DFT results

*CH3OH → *CH3O + *H on Ir(111) predosed with oxygen to 9.7 atoms nm⁻², periodic surface cell of 1.03 square nanometres / r2SCAN+rVV10//rev-vdW-DF2 (remark: not checked against measurements; the layer rearranges into a higher form than its reference, and a lower one may exist; the search may have missed a lower arrangement of the layer) / ΔE_rxn (species adsorbed separately) 1.02 eV
*HCOOH → *COOH + *H on Rh(111) predosed with fluorine to 9.9 atoms nm⁻², periodic surface cell of 1.01 square nanometres / RPBE//rev-vdW-DF2 (remark: not checked against measurements) / ΔE_rxn (species adsorbed separately) 0.52 eV